According to r2SCAN, Ga2Pd2Ac in I4/mmm has an atomic volume of 20.8 Å3/atom.
According to r2SCAN, Ti3Mo2Ga3 in P63/mcm has an atomic volume of 16.0 Å3/atom.
At the r2SCAN level, K4O(SO4) in C2 shows an atomic volume of 19.5 Å3/atom.
At the r2SCAN level, Rb2Cu9S6 in P2 shows an atomic volume of 19.4 Å3/atom.